Crystal & Symmetry & Case & Theory & Atomic spin population (Voronoi partitioning) [electrons] \\
\hline
monoclinic HfO2 & P21/c & Nb on Hf's site next to interstitial F, charge +1, spin 1/2, about C1 symmetry, nucleus: F with 2 O at 2.09 to 2.34 Å and 3 Hf at 2.23 to 2.42 Å, part of the defect, 2.09 Å from the atom with the most spin & PBEsol on HSE06 geometries & 0.106 \\